## WMoO4 [Cmmm], temperature: 300, mass of: W, mass: 96.0
Boltzmann equation in r2SCAN+U, with W's mass set to 96 results
remark: without scattering by spins
κl,avg (300 K, BTE, r2SCAN+U, mass of one element modified): 42.43 W/(m·K)
largest principal value of the r2SCAN+U BTE lattice thermal conductivity tensor at room temperature after mass substitution on one element: 66.26 W/(m·K)
r2SCAN+U BTE phonon thermal conductivity κph in the direction of poorest heat conduction at room temperature, with one element's atomic mass changed: 30.48 W/(m·K)
κL,max/κL,min at room temperature with the mass of one element modified (r²SCAN+U, BTE): 2.17
isotopically pure κ_lat at room temperature (orientational average, phonon BTE, r²SCAN+U, mass substitution on one element): 44.02 W/(m·K)
a-axis lattice thermal conductivity at room temperature (BTE, r2SCAN+U, atomic mass of one element modified): 30.48 W/(m·K)

## TiPtO4 [#65], temperature: 300, mass of: Pt, mass: 47.9
Boltzmann equation in r2SCAN+U, with Pt's mass set to 47.9 results
κl,avg (300 K, BTE, r2SCAN+U, mass of one element modified): 25.79 W/(m·K)
largest principal value of the r2SCAN+U BTE lattice thermal conductivity tensor at room temperature after mass substitution on one element: 42.59 W/(m·K)
r2SCAN+U BTE phonon thermal conductivity κph in the direction of poorest heat conduction at room temperature, with one element's atomic mass changed: 16.66 W/(m·K)
κL,max/κL,min at room temperature with the mass of one element modified (r²SCAN+U, BTE): 2.56
isotopically pure κ_lat at room temperature (orientational average, phonon BTE, r²SCAN+U, mass substitution on one element): 26.05 W/(m·K)
average frequency-normalised phonon broadening at room temperature from Boltzmann transport in r2SCAN+U with a modified mass for one element: 1.68 %

## NiMgO2 [#166], temperature: 300, grain: 20, mass of: Mg, mass: 58.7
Boltzmann equation in r2SCAN+U, with Mg's mass set to 58.7 results
remark: without scattering by spins
κl,avg (300 K, BTE, r2SCAN+U, mass of one element modified): 25.62 W/(m·K)
largest principal value of the r2SCAN+U BTE lattice thermal conductivity tensor at room temperature after mass substitution on one element: 26.48 W/(m·K)
r2SCAN+U BTE phonon thermal conductivity κph in the direction of poorest heat conduction at room temperature, with one element's atomic mass changed: 25.19 W/(m·K)
κL,max/κL,min at room temperature with the mass of one element modified (r²SCAN+U, BTE): 1.05
isotopically pure κ_lat at room temperature (orientational average, phonon BTE, r²SCAN+U, mass substitution on one element): 26.72 W/(m·K)
a-axis lattice thermal conductivity at room temperature (BTE, r2SCAN+U, atomic mass of one element modified): 25.19 W/(m·K)